InMoO4 (space group C2/c) | r²SCAN+U | K$_0$: 162 GPa
HfSi$_2$ (space group P6$_2$22, no. 180) | r²SCAN | Hf 5d projected DOS at the Fermi level (states/eV per Hf atom): 0.57 | Si 3p projected DOS at the Fermi level (states/eV per Si atom): 0.16